Computed values

Within r2SCAN, monoclinic AlBPSb (space group Pm) is found to have a minimum first-shell coordination distance d_min of B of 1.968 Å and a largest B–ligand distance in the first coordination shell of 2.302 Å.